First-principles data

When joséite-A (Bi$_{4}$TeS$_{2}$) is calculated with r²SCAN+D4, the density ρ is 7.97 g/cm³, the decomposition energy ΔE$_{d}$ (compound minus competing phases) is 64 meV per atom and the electronic DOS g(E$_{F}$) is 0.06 per eV per atom. Experiment gives it a density of 8.18 g/cm³ (joséite, measured on natural mineral).
We ran r2SCAN on DyAl3(BO3)4 (space group R32) and found that its density ρ is 4.43 g/cm³ and its decomposition energy ΔE$_{d}$ (compound minus competing phases) is -11 meV per atom.
When Zr$_{4}$NbN$_{4}$ (space group I4/m) is calculated with r2SCAN, the superconducting gap variation across the Fermi surface (r2SCAN, SOC-corrected where applicable) is 49 %, the r2SCAN London penetration depth λ$_{L}$ in the clean limit, including any SOC correction is 66 nm, the clean-limit coherence length (r2SCAN, with any SOC correction) is 225 nm, the λ$_{ep}$⟨(ħω)²⟩ in r²SCAN, including any correction for spin–orbit coupling is 797 meV² and the logarithmic average phonon frequency ω$_{log}$ in r2SCAN, including any spin-orbit correction is 31.1 meV.
We ran r²SCAN+rVV10 on GeSb$_{2}$O$_{5}$ (space group Pnma) and found that its V/N is 13.4 Å3/atom.